- frohbergite (FeTe2), F_Te: r²SCAN with HSE06 band edges (remark: further charges may be stable) transition level above valence band (0/-2) 0.58 eV, transition level below conduction band (0/-2) 0.51 eV